Calculated properties

| crystal | case | method | remark | result |
|---|---|---|---|---|
| SiH2I2 adsorbed on Si-terminated IrSi(011) (axes b < a < c) precovered with 4.4 PF3 per nm² | 1.57 nm² cell | optB88-vdW//rev-vdW-DF2 | the same calculation in rev-vdW-DF2 missed its lab check on clean surfaces | adsorption energy (negative if bound) -0.53 eV |
| reaction Ir(EtCp)(chd)* + O* → Ir(EtCp)* + cyclo[CH(O)CHCH2CH2CHCH]* on Ir(111) precovered with 7.4 O per nm² | 1.61 nm² cell, chd: 1,3-cyclohexadiene | harmonic transition-state theory on optB88-vdW//rev-vdW-DF2 | the same calculation in rev-vdW-DF2 missed its lab check on clean surfaces' barriers; includes a transfer of charge that depends on the cell, and is probably overstated; an adsorbed state may be short-lived; DFT didn't follow the whole path; may be too fast, as any rise to the separated fragments isn't counted | log10 of the forward rate constant in s⁻¹ (200 °C, per site at unit coverages) -2.2; log10 of the forward rate constant in s⁻¹ (300 °C, per site at unit coverages) 0.3; log10 of the forward rate constant in s⁻¹ (400 °C, per site at unit coverages) 2.0 |